DFT results

Calculations on the (010) surface of La2PtGa (P21/m) (10.8 Å film) with HSE06 yield a calculated E_gap of 0.00 eV.
With HISS+SOC, we obtain for the (11-20) surface of PtB (P-3m1) (7.7 Å film) a calculated E_gap of 0.00 eV.
With PBEsol+DMFT, we obtain for RuCo2GeSi2 (P4mm) a calculated E_gap of 0.00 eV.
Calculations on Sc2RbF7 (Cmmm) with AM05 yield a calculated E_gap of 5.80 eV.
With SOGGA, we obtain for a (110)-oriented NiFe3Mn surface (I4mm) (film 7.9 angstroms in thickness) a calculated E_gap of 0.00 eV.
Calculations on a (010) surface slab of ordered Ga0.5Al0.5N (around 8 Å in thickness) with HSE06 yield a calculated E_gap of 2.91 eV.
With HSEsol, we obtain for a (101)-oriented Ru2Ti3 surface (P4/mmm) (film 9.0 angstroms in thickness) a calculated E_gap of 0.00 eV.
With LDA, we obtain for a (110)-oriented MoW2Ta surface (F-43m) (film 11.2 angstroms in thickness) a calculated E_gap of 0.00 eV.